Simulation summary

Crystal & Case & Method & Remark & Energy of reaction forming the adsorbed product, lowest-energy structure found [eV] \\
\hline
Ru(0001) with 4.0 F per nm² on its terrace & etch step *RuO3 + *F → RuO3F(g) (the Ru is an adatom, and takes F from the terrace), 1.01 nm² cell & rev-vdW-DF2//r2SCAN+rVV10 & not checked against measurements & 0.44 \\